First-principles data

Formula & System & Method & Length of the breaking Al-N bond in the transition state [Å] & TS imaginary mode frequency with a frozen slab (absolute value) [cm^-1] & net Bader charge on the adsorbate in the activated complex [e] & ZPVE correction to the forward barrier height [eV] \\
\hline
reaction Al(Me-amd)* → Al* + Me-amd* on Al-terminated NiAl(100) & Me-amd: N,N'-dimethylacetamidinate & rev-vdW-DF2 & 3.18 & 129 & -2.28 & -0.04 \\
reaction Al(N(CH3)2)(Me-amd)* → Al(Me-amd)* + N(CH3)2* on Al/Cu-terminated θ-CuAl2(101) & Me-amd: N,N'-dimethylacetamidinate & rev-vdW-DF2 & 3.16 & 139 & 0.17 & -0.05 \\